DFT results

compound & space group & system & functional & remark & result \\
\hline
bare Ru(0001) & - & C atom (in C2H5; bonded to 2 H and C, and to 2 Ru of the surface) of reacted GaEt3 (split into C2H5Ga (on Ru) and 2 × C2H5 (on Ru)), coverage 0.99 per nm² & RPBE ΔSCF on r²SCAN+rVV10 geometries & not checked against measurements; other products may be lower & core-level C 1s binding-energy shift (relative to C bonded to 2 H, C and Ga in gaseous GaEt3, after adding the adsorbate-free surface's work function) -0.47 eV \\
low-k organosilicate glass (SiCOH) with a 1:1 CH3:Si ratio (Si₂₂C₂₂O₃₃H₆₆ supercell) & - & reaction Si-CH3 + HCl → Si-Cl + CH4 of one molecule with one Si-CH3 bond, one representative site, d(Si–C) = 1.84 Å, attacked Si bound to 3 O + 1 C, leaving C to 3 H + 1 Si, ∠Si–C–X = 110°, 111°, 112° & PBE0-D3(BJ) on r²SCAN+rVV10 geometries & the same calculation in r2SCAN+rVV10 missed its lab check on reaction energies; the glass is a bond-switching model & reaction energy (from the free gas and the empty glass, with the by-product removed to the gas, negative if favourable) -1.08 eV \\
the reaction CHNCH* → HCN* + CH* on Al/Ir-terminated IrAl(110) & - & - & r²SCAN+rVV10//rev-vdW-DF2 & the same calculation in rev-vdW-DF2 missed its lab check & activation barrier from the adsorbed reactant 1.49 eV \\
HfGa & Pbcm & r2SCAN structure, axes c < b < a & LAK + Boltzmann transport with a constant relaxation time & the same calculation in r2SCAN missed its lab check on Hall coefficients for a constant mean free path; so anisotropic that a polycrystal's value can lie far from the mean & ordinary weak-field Hall coefficient at 295 K (negative if electron-like) (field along a) -5.83 ×10⁻¹⁰ m³/C; ordinary weak-field Hall coefficient at 295 K (negative if electron-like) (field along b) 1.49 ×10⁻¹⁰ m³/C; ordinary weak-field Hall coefficient at 295 K (negative if electron-like) (field along c) -3.63 ×10⁻¹⁰ m³/C; ordinary weak-field Hall coefficient at 295 K (negative if electron-like) (averaged over directions) -2.66 ×10⁻¹⁰ m³/C \\
aluminum arsenide & #216 & ISF lying in the (111) plane, 3% out-of-plane compression, with work against the resulting constant stress counted in the energy & DFT-r2SCAN & - & expansion normal to the fault 0.03 Å; step in an electron's potential energy across the fault (going towards the cation face) 0.068 eV \\
c-boron nitride & - & Hᵢ–Si_B, charge 0, atom: Si with 1 H at 1.41 Å and 4 N at 1.71 to 1.76 Å, part of the defect & r²SCAN ΔSCF & such values missed their lab check; the frozen core may make Si's shifts 10 to 20% too large & core-level Si 2p binding-energy shift (relative to Si on B's site at charge +1) -1.80 eV; initial-state part of the Si 2p shift (relative to Si on B's site at charge +1) -1.57 eV; final-state (screening) part of the Si 2p shift (relative to Si on B's site at charge +1) -0.23 eV \\
hydroxylated monoclinic HfO₂ (1̄11) facet with 2.3 terminal OH and 2.3 μ-OH groups per nm² & - & surface Hf atom (bonded to 6 O, and to O of the adsorbate; 1.9 Å below the adsorbate-free surface's top heavy atom; one of 2 alike) beside intact adsorbed MeSO3H, at a coverage of 0.76/nm² & HSE06 ΔSCF on r²SCAN+rVV10 geometries & its lab check passed, but had no case like this; at best metastable, as a reacted form is lower; less sure for a transition metal in a compound & core-level Hf 4f7/2 binding-energy shift (relative to the substrate's own line) 0.24 eV \\
a single Ir adatom at a B step (with a triangular microfacet), with Ge in every second site of its edge, of Ir(111) & - & - & r²SCAN+rVV10 & the adatom is metastable, as it's lower once it enters or rearranges the surface; the added element's arrangement is assumed & distance to the nearest Ge atom (at the step's foot) 2.36 Å; Bader charge (at the step's foot) -0.23 e; magnitude of its Hirshfeld spin moment (at the step's foot) 0.03 μB \\
gas-phase ligand-exchange TS for Al(CH₃)₂Cl + SiCl₄ → Al(CH₃)Cl₂ + SiCl₃CH₃ & - & singlet PES & ωB97X-D3(BJ) & - & Si-C distance (forming bond) 2.32 Å; Si-C Mayer bond order (forming bond) 0.54 \\
(101)-oriented α-cristobalite SiO₂ with a single-silanol surface concentration of 4.9 × 10¹⁴ cm⁻² & - & Si atom (in ClH2Si; bonded to 2 H and Cl, and to O of the surface) of the adsorbed product of the step O-SiMe3* + SiH2Cl2 → O-SiH2Cl* + SiMe3Cl (earlier: SiMe3(NMe2) binds at O-H and loses NMe2 as HNMe2), at a coverage of 0.61/nm² & r²SCAN on r²SCAN+rVV10 geometries & the product may have lower forms & Bader charge of Si (ground state) 2.86 e; Bader charge of Si (with the core hole, counting its charge) 2.38 e; adsorbate's gain of Bader electrons with the core hole (which overstates the charge transfer) 0.23 \\
a-InGaZnO (In:Ga:Zn = 1:3:2) & - & O atom (bonded to 1 In, 1 Ga and 2 Zn; 3.67 Å from the defect) at interstitial H (charge -1; as a hydroxyl; nearest metals Ga at 2.3 Å, Zn at 2.6 Å, Ga at 2.7 Å, Zn at 2.9 Å and Zn at 3.3 Å) & DFT-r2SCAN & such values missed their lab check; a learned potential made the glass; metals trap two of the electrons, and in HSE06 such forms are almost never as stable as charge +1 & quadrupole coupling C_Q of ¹⁷O -2.71 MHz; field-gradient asymmetry η 0.58 \\
beta-silicon nitride & - & Ge_Si, N↑ − N↓ equivalent to 0 μB at q = 0 and 1 μB at q = -1 & DFT-r2SCAN & one charge is never the lowest (negative U); such energies were too low in their lab check & vertical photoionization energy (electron release from charge -1) 1.67 eV; vertical emission energy if radiative (hole capture at charge -1) 3.32 eV \\
a-InGaZnO (In:Ga:Zn = 1:4:1) & - & Ga atom (bonded to 4 O; 2.92 Å from the defect) at an O vacancy (charge +2; the missing O was bonded to 1 In and 2 Ga; nearest metals Ga at 2.4 Å, In at 2.5 Å, Ga at 2.9 Å, Ga at 2.9 Å and Ga at 3.3 Å) & DFT-r2SCAN & not checked against measurements; a learned potential made the glass; without the cell's charged background, about 0.2 eV higher per unit of positive charge; with the core hole its sign may differ & initial-state Ga 1s binding-energy shift (relative to its element's mean in the defect-free film) 1.00 eV; initial-state Ga 1s binding-energy shift (relative to the same atom without the defect) 0.80 eV \\
a-InGaZnO₄ (6.9 OH/nm²) & - & band of the bend of OH bonded to Ga (the higher in wavenumber of 2 such; one mode per cell), slab model with a cell area of 1.2 nm² & r²SCAN+rVV10 & not checked against measurements; one small patch, and a learned potential made the glass & infrared intensity (per cell, field normal to the surface) 21 km/mol \\
clean α-Al₂O₃(0001) surface & - & surface O atom (bonded to 2 Al, and to Ge of the adsorbate; 0.1 Å above the adsorbate-free surface's top heavy atom) beside reacted GeCl4 (split into Cl3Ge (on Al and O) and Cl (on Al)), at a coverage of 0.73/nm² & r²SCAN on r²SCAN+rVV10 geometries & other products may be lower & Bader charge of O (ground state) -1.46 e; Bader charge of O (with the core hole, counting its charge) -0.88 e \\
gas-phase reaction Zn(C2H5)Br → ZnHBr + C2H4 & - & - & transition-state theory on ωB97M(2)//PBE0-D3(BJ) with Lindemann falloff & the same calculation in ωB97M-V missed its lab check on main-group rates & log10 of the rate constant in s⁻¹ (300 °C, in 100 Pa of N2) -7.0 \\
gaseous CH3N(CH3)CH2CHCH2 & - & 10 Pa in a N₂ background of 100 Pa & unimolecular rate theory on ωB97M(2)//PBE0-D3(BJ) & the same calculation in ωB97M-V missed its lab check on main-group rates; faster routes may be missing & log10 of an upper bound on the total one-step unimolecular decomposition rate in s⁻¹ (100 °C) -19.1; log10 of an upper bound on the total one-step unimolecular decomposition rate in s⁻¹ (200 °C) -11.0; log10 of an upper bound on the total one-step unimolecular decomposition rate in s⁻¹ (300 °C) -5.6; log10 of an upper bound on the total one-step unimolecular decomposition rate in s⁻¹ (400 °C) -1.9; temperature at which an upper bound on the total one-step unimolecular decomposition rate reaches 0.01 s⁻¹ 395 °C \\
formation of CH₂OH* and H* from CH₃OH* on the Mo(110) slab with Cp preadsorbed at a surface density of 2.3 nm⁻² & - & periodic surface cell of 1.75 square nanometres & RPBE//rev-vdW-DF2 & the clean surface's cell may differ in width & energy of the transition state less that on the clean surface, both relative to the gas 0.43 eV \\
the gas-phase reaction Ti(NMe2)3(NiPr2) → TiH(NMe2)3 + iPrN=CMe2 & - & - & r²SCAN-D4//PBE0-D3(BJ) & not checked against measurements & reaction enthalpy at 298 K 164.3 kJ/mol \\
isolated neutral Xe–Lu atom pair & - & lowest-lying state found, unrestricted orbitals & scalar-relativistic LDA & unlike r2SCAN's & net number of unpaired spins (0.4 Å apart) 3; net number of unpaired spins (1.5 Å apart) 1 \\
amorphous In-Ga-Zn oxide (In:Ga:Zn = 4:2:3) & - & In atom (neighbours O at 2.08, 2.09, 2.17, 2.24, 2.37 and 2.40 Å; nearest metal In at 3.01 Å), defect-free, quenched sample 2 & LAK ΔSCF on r²SCAN geometries & not checked against measurements; a learned potential made the glass & core-level In 3d binding-energy shift (relative to its element's mean in the defect-free film) 0.21 eV \\
amorphous indium-gallium oxide (1:1 In:Ga) & - & In atom (bonded to 6 O at 2.09 to 2.32 Å), quenched sample no. 1, free of defects & HSE06 on r²SCAN geometries & such values missed their lab check, which had only other elements; a learned potential made the glass & quadrupole coupling C_Q of ¹¹⁵In 265 MHz \\
gas-phase electron-impact dissociative ionization FeO(OH)₂ + e⁻ → OH⁺ + FeO(OH) + 2e⁻ & - & - & CCSD(T)//ωB97X-D3(BJ) & not checked against measurements; some of this molecule's thresholds have a large triples correction; a ground state's spin is unsure & thermochemical threshold energy at 0 K 15.88 eV \\
Si(110) with a monolayer of H (one on each outermost Si atom) & - & etch step (*Si)(*SiH)SiF2 + HF(g) → (*SiH)SiF3 + *SiH (HF breaking the Si-Si back bond; once the site has reacted with 1 HF), lateral cell size: 1.25 nm² & r²SCAN+rVV10 & - & length of the new Si-F bond in the product 1.59 Å; length of the new Si-H bond in the product 1.49 Å \\